First-principles data

Al impurity at the bcc Mo Σ5 (310)[001] symmetric tilt GB, substituting for Mo, 6.37 solute atoms per nm² | DFT (r2SCAN) (remark: the solute changed the boundary's structure) | minimum Al-Mo internuclear distance: 2.58 Å | minimum Al-Al distance: 3.15 Å | QTAIM (Bader) atomic charge of the Al solute: 1.15 e | Δδn (normal expansion, relative to clean GB): -0.17 Å
wurtzite ZnO with Mg on 41.7% of the cation sites, stress-free, one quasi-random Zn28Mg20O48 cell | DFT (LDA) (remark: not checked against measurements) | kt2 (electromechanical coupling): 13.6 %
5-atom Au cluster on bare W-terminated WC(0001), lowest heaped or upright form | r2SCAN+rVV10 | shortest intracluster Au–Au distance: 2.71 Å | shortest adsorbate–W(surface) distance: 2.68 Å | Σq_Bader over the cluster atoms: -2.13 e | cluster net spin magnetic moment from Hirshfeld analysis: 0.0 Bohr magnetons | cluster–support adhesion energy, E_adh (gas-phase cluster fixed in the adsorbed geometry as reference, positive for binding): 12.50 eV
gaseous BCl3(NCMe), name: (acetonitrile)trichloroboron | ωB97X-D3(BJ) | zero-point vibrational energy: 1.523 eV
gaseous RuMe(CO)2⁻, singlet, anion of: dicarbonyl(methyl)ruthenium | ωB97X-D3(BJ) | Hirshfeld charge q(Ru): 0.07 e | q_Hirshfeld(CH₃): -0.42 e | min. signed Hirshfeld charge on one CO ligand: -0.34 e | Hirshfeld charge of the most positive CO ligand: -0.31 e
Ru(dmbd)(CO)3 adsorbed on Ru(0001) precovered with 7.5 NH per nm², 1.59 nm² cell, dmbd: 2,3-dimethylbutadiene | rev-vdW-DF2 | shortest bond between an Ru atom of the adsorbate and an Ru atom of the surface: 2.63 Å | minimum adsorbate–surface C–Ru distance: 2.06 Å | minimum adsorbate–surface O–Ru distance: 2.29 Å | maximum Ru–C bond distance in the adsorbate: 2.24 Å | maximum C-C bond length within the adsorbate: 1.51 Å | intra-adsorbate Ru–O bond length: 2.29 Å
single layer of Ga₂Se₃ adopting an α-In₂Se₃-type lattice, at +4% biaxial strain, relaxed from a polar start, fourfold metal below and sixfold above | HSE06 on r2SCAN+rVV10 geometries (remark: not checked against measurements; another form is lower than the polar one) | out-of-plane polarization P_2D (positive upward): -10.64 pC/m | electrostatic potential step ΔV (upper minus lower vacuum): -1.202 V
CeO2 (Fm-3m), fluorite-type structure, in shear on (001) along [110], other stresses relaxed | DFT (r2SCAN) | small-strain shear modulus: 55 GPa
single H adatom on the Ir(111) surface | DFT (PBEsol) (remark: not checked against measurements) | energy of adsorption from the free atom (negative for stable adsorption): -2.875 eV
a shorted capacitor of tetragonal (P4mm) PbTiO3 (001) between Pt(001) electrodes, 17 cation planes thick, ending in TiO2, fcc Pt strained to fit the film, abrupt single-domain model, with Zr in place of all the outermost cations at its top interface, polarized toward the top interface | TASK on r2SCAN+rVV10 geometries (remark: not checked against measurements; a band edge is near the Fermi level in r2SCAN+rVV10, so carriers may spill into the film) | out-of-plane electric field in the film (negative when opposite to the polarization): 2.2 MV/cm
(100) surface of β-ZrF₄, reaction Zr* + PMe3(g) → Zr(PMe3)* at a top Zr atom (originally bonded to 6 F), 1.54 nm² cell | r2SCAN+rVV10 (remark: not checked against measurements) | ΔE of ligand uptake: -1.68 eV
zircon-type HfO₄Si, H–vacancy complex (Hᵢ–V_O), charge -2, spin 1/2, about C1 symmetry, nucleus: Si with 4 O at 1.58 to 1.64 Å, 3.23 Å from the atom with the most spin | PBEsol on HSE06 geometries | Voronoi atomic spin population ρ: 0.005 electrons
gas-phase reaction V(NMe2)4 + NH3 → V(NH2)(NMe2)3 + HNMe2 | ωB97M-V//PBE0-D3(BJ) (remark: not checked against measurements) | molar enthalpy of reaction, Δ_rH_m, at 298 K: 16.4 kJ mol⁻¹ | G(products) − G(reactants) at 298 K and 1 bar: 5 kJ mol⁻¹ | G(products) − G(reactants) at 500 K and 1 bar: -3 kJ mol⁻¹ | G(products) − G(reactants) at 700 K and 1 bar: -13 kJ mol⁻¹
aqueous-phase reaction [Si(OH)₃(SiH₂BH₃)]⁻ + CH₃C(O)OOH → [Si(OH)₃(OSiH₂BH₃)]⁻ + CH₃COOH, undissociated molecules at 1 mol/L in pure water, no explicit solvent | LC-ωPBE-D3(BJ)/SMD//B3LYP-D4 (remark: checked against only a few measurements) | change in Gibbs energy on reaction at 25 °C: -540.9 kJ mol⁻¹
amorphous organosilicate dielectric (SiCOH) averaging 0.33 methyl groups per silicon atom (simulated as Si₃₀C₁₀O₅₅H₃₀), reaction Si-CH3 + HF → Si-F + CH4 of one molecule with one Si-CH3 bond, at one 1.83 Å bond picked for a low product, with the attacked Si bonded to 3 O and 1 C, and the leaving C to 3 H and 1 Si at angles of 110°, 111° and 112° to the bond, at the transition state | r2SCAN+rVV10 (remark: the glass is a bond-switching model) | imaginary frequency ν‡ with the rest of the glass network frozen: 783 1/cm | leaving-group distance d(Si–C_lg) at the attacked Si: 2.06 Å | Si–F distance (attacked atom to the molecule's F): 1.94 Å | distance between the F of the molecule and the transferred H: 1.20 Å | distance of the transferred hydrogen atom from the leaving carbon atom: 1.33 Å
pseudomorphic V on Os(0001) | RPBE (remark: the same calculation in r2SCAN+rVV10 missed its lab check on wetting) | ΔE per atom for adding monolayer 1 from unstrained bulk metal (< 0 for wetting): -0.05 eV | energy cost per atom of growing monolayer 2 from strain-free bulk metal: -0.11 eV | energy cost per atom of growing monolayer 3 from strain-free bulk metal: 0.09 eV | first-monolayer wetting energy per unit area relative to the bulk metal (negative = wetting): -0.11 J/m² | mean adatom binding energy in the first ML, gas-phase atom reference (positive = bound): 4.88 eV | E_buried − E_overlayer per film atom, for the first monolayer under the top substrate layer: -0.43 eV
t-phase HfO₂ (P42/nmc) with 3.12% Be (cation-site basis) and 1.56% compensating O vacancies (O-site basis), clamped to the polar phase's (001) plane at -2% biaxial strain, in its own lowest orientation, one quasi-random Hf31BeO63 cell | r2SCAN+rVV10 (remark: this method missed its lab check; the tetragonal cell is distorted, and is tetragonal only on average) | tr(ε^S)/3 (static, relative): 30.6 | static permittivity normal to the film at fixed strain, with its fourfold axis in the film's plane: 36.8 | lowest principal static dielectric constant at constant strain: 18.0 | intermediate principal static κ at fixed strain: 33.9 | highest principal static k value at fixed strain: 39.9
a Si vacancy with added H near the interface of SiO2 on the polar faces of 4H-SiC, 3.2 Å into the 4H-SiC from interface 1, the Si face, (0001), of 4H-SiC against SiO2 | HISS (remark: one site in one model; shallow levels aren't counted; the passivant doesn't stay bonded at the defect; the defect moves or rebonds away from this site; a broken-symmetry spin state) | trap charge state in equilibrium with EF at Ev of 4H-SiC: 3 e | lowest-formation-energy charge state at the 4H-SiC conduction band minimum: -3 e
gas-phase ligand exchange Al(N(CH3)2)3 + AlH3 → AlH(N(CH3)2)2 + AlH2(N(CH3)2) | PW6B95-D3(BJ)//ωB97X-D3(BJ) (remark: not checked against measurements) | H(products) − H(reactants) at 298 K: -23.1 kJ mol⁻¹
Pt2Al3 (P-3m1), interstitial Al | DFT (r2SCAN) (remark: this method missed its lab check on diffusion in compounds) | in-plane migration energy Em (⊥ c): 1.20 eV | basal-plane diffusion activation energy Q, E_f + Em, stoichiometric composition at 300 °C: 2.68 eV | migration energy Em (∥ c): 0.70 eV | activation enthalpy for diffusion parallel to c, ΔHf + ΔHm, at stoichiometry and 300 °C: 2.17 eV
solute C at the Σ9 (111)/(1̄1̄5) asymmetric grain boundary ([11̄0] tilt axis) in fcc copper, one solute atom per 1.00 nm² | DFT (PBEsol) (remark: the same calculation in r2SCAN missed its lab check) | E_seg,min (from a bulk Cu interstitial site, negative if bound): -0.71 eV
a free-standing (101) film of 8 cation layers cut from polar orthorhombic (Pca21) Hf0.5Zr0.5O2, polar axis c, Hf and Zr in alternate planes, with 1 H2O taken up on each face per 37 Å² cell | r2SCAN+rVV10 (remark: not checked against measurements; includes the effect of the field from its faces' net charge; it may have no barrier to the lower form; only metastable) | slab energy in excess of the bulk crystal and free H₂O at 0 K, divided by the total area of both surfaces: 1.144 J/m² | E_rel w.r.t. monoclinic P21/c bulk and H₂O(g) at 0 K: 367.2 meV per cation | energy relative to the most stable structure found for this film: 11 meV per cation
amorphous In-Ga-Zn-O (In:Ga:Zn = 5:1:6), O atom (bonded to 2 In, 1 Ga and 1 Zn; 3.03 Å from the defect) at an O vacancy holding two H (charge +2; as one H on metal and a hydroxyl; the missing O was bonded to 3 In; nearest metals In at 2.0 Å, In at 2.3 Å, In at 2.6 Å, In at 2.9 Å and In at 3.3 Å) | HSE06 on r2SCAN geometries (remark: such values missed their lab check; a learned potential made the glass) | ¹⁷O quadrupolar coupling constant C_Q: -1.28 MHz
wurtzite AlN with Ga on 12.5% of the cation sites and Y on 12.5% of the cation sites, stress-free, one quasi-random Al36Ga6Y6N48 cell | DFT (PBEsol) (remark: not checked against measurements) | lattice constant a: 3.207 Å | lattice parameter c: 5.092 Å